Simulation summary

We ran HSE06 hybrid DFT on In3Al2As5 in R3m (+1.5% uniaxial strain along [0001]) and found that its theoretical VBM–CBM gap is 0.9 eV.